DFT results

r2SCAN meta-GGA predicts that an O atom (bonded to 1 In and 2 Ga; 2.95 Å from the defect) at an O vacancy holding one H (charge +1; as H on metal; the missing O was bonded to 4 In; nearest metals In at 2.2 Å, In at 2.2 Å, In at 2.5 Å, In at 2.6 Å and Ga at 3.6 Å) in amorphous In-Ga oxide (In:Ga = 2:1) (remark: not checked against measurements; a learned potential made the glass; without the cell's charged background, about 0.2 eV higher per unit of positive charge; with the core hole its sign may differ) has an initial-state chemical shift of the O 1s binding energy from its mean in the defect-free film of 0.42 eV and a defect-induced initial-state shift in the O 1s binding energy of the same atom of 0.29 eV.
r2SCAN ΔSCF predicts that a Zn atom (neighbours O at 1.93, 1.94 and 2.01 Å; H at 1.68 Å; nearest metal Zn at 3.03 Å; 1.68 Å from the defect) at an O vacancy holding one H (charge +1; as H on metal; the missing O was bonded to 2 In and 2 Zn; nearest metals Zn at 1.9 Å, Zn at 1.9 Å, In at 2.1 Å, In at 2.5 Å and Zn at 3.7 Å) in amorphous In-Ga-Zn-O (In:Ga:Zn = 3:1:1) (remark: not checked against measurements; a learned potential made the glass; without the cell's charged background, about 0.2 eV higher per unit of positive charge) has a ΔBE(Zn 2p) relative to the Zn mean in the defect-free film of 0.18 eV.
ωB97M-V//ωB97X-D3(BJ) predicts that the gas-phase reaction W(CH3)6 + CH3OH → W(CH3O)(CH3)5 + CH4 has an Eckart tunneling coefficient of the highest-lying transition state at 100 °C of 3.2, an Eckart tunneling coefficient of the highest-lying transition state at 200 °C of 2, an Eckart tunneling coefficient of the highest-lying transition state at 300 °C of 1.6 and an Eckart tunneling coefficient of the highest-lying transition state at 400 °C of 1.4.
ωB97M-V/SMD//B3LYP-D4 predicts that the aqueous cleavage of the Si-Si bond of SiH2(NH2)-SiH3 (a cluster model of silicon-rich nitride) by OH⁻ (3 further explicit waters, etchant at 1 mol/L, associative path) (remark: this method missed its lab check; the change with temperature is unreliable) has a free energy of activation ΔG_act (80 °C, max. rise from reactants or any prior minimum) of 47.6 kJ mol⁻¹ and a log10(k_Eyring/s⁻¹) per bond at 80 °C with 1 mol/L etchant of 5.8.
HSE06 hybrid DFT gives C on O's site next to Mg on Hf's site in HfZrO4 (Pc) (polar orthorhombic phase, Hf and Zr in alternate (001) planes, charge +1, spin 1/2, on the O site with 2 Hf and 1 Zr at a mean 2.11 Å, about C1 symmetry, nucleus: C with 2 O at 1.38 to 1.41 Å, 1 Mg at 2.23 Å and 1 Hf at 2.26 Å, part of the defect and with the most spin) (remark: this charge is never the stable one) a smallest-magnitude principal component of the carbon-13 HFC tensor of 9.21 MHz, an intermediate-magnitude principal value of the ¹³C hyperfine tensor of 12.0 MHz, a ¹³C hyperfine tensor eigenvalue with the largest absolute value of 194 MHz and a core-polarization contribution to the ¹³C isotropic hyperfine coupling constant of -68.8 MHz.
r2SCAN+rVV10 gives a free-standing (100) film of 6 cation layers cut from cubic (fluorite, Fm-3m) CeO2 (with 1 HCl taken up on each face per 29 Å² cell) (remark: not checked against measurements) a mean interplanar spacing of cation planes 1 and 2 over both film surfaces, indexed from each surface inwards of 2.693 Å, a mean interplanar spacing of cation planes 2 and 3 over both film surfaces, indexed from each surface inwards of 2.718 Å and a mean interplanar spacing of cation planes 3 and 4 over both film surfaces, indexed from each surface inwards of 2.713 Å.
r2SCAN on HSE06 geometries predicts that Mg on Si's site next to S on C's site in 4H-SiC (P63mc) (4H polytype, charge +1, spin 1/2, on the quasi-cubic site of C and the quasi-cubic site of Si, about C1 symmetry, nucleus: S with 3 Si at 2.16 to 2.17 Å and 1 Mg at 2.36 Å, part of the defect, 3.29 Å from the atom with the most spin) (remark: the isotropic part lacks core polarization) has an isotropic ³³S hyperfine constant of -2.68 MHz and a dipolar part T of the ³³S hyperfine tensor (A∥ = A_iso + 2T) of 0.50 MHz.
HSE06 hybrid DFT predicts that Mo_i migration in sinoite (Si2N2O) (path: the lowest for long-range travel along one line, charge +2) (remark: a rival form or path lies close; not checked against measurements) has a migration volume ΔVm = ∂Em/∂P of -0.4 Å^3.